First-principles data

ScTe3, sheet | r2SCAN+SOC | work function 4.67 eV